Formula  System  Theory  Ba–I separation [Å]
gaseous BaI⁻  singlet, anion of: barium monoiodide  ωB97X-D3(BJ)  3.010